DFT results

At the r²SCAN+D3(BJ) level, C₂₂H₁₄N₂ (P2₁/c, monoclinic) (3 GPa) shows a lowest optical phonon frequency at Γ (imaginary shown as negative) of 54.62 cm⁻¹.

According to DFT-r2SCAN, HfGe (Pnma, orthorhombic) has a Debye temperature (elastic) of 314.7 K.

According to GFN1-xTB (tight binding), ordered Ga₀.₆₂₅Al₀.₃₇₅P (Amm2, orthorhombic) (under uniaxial strain of -3% in the [001] direction) has an energy relative to the unstrained structure of 4.096 meV atom⁻¹ and a tension-positive uniaxial stress of -1.936 GPa.

According to DFT-r2SCAN, Al₆N₂P₃As (Cm, monoclinic) has a mean first-shell distance ⟨R⟩ for the Al site of 2.099 Å.